{"formula": "LiAgCdGeSe3Te", "sg": "P1", "xc": "PET-OMat-S (machine-learned potential)", "energy of mixing ΔE_mix (reference states: Li2CdGeSe3Te and Ag2CdGeSe3Te, both in space group Cm) [meV per atom]": -0.468}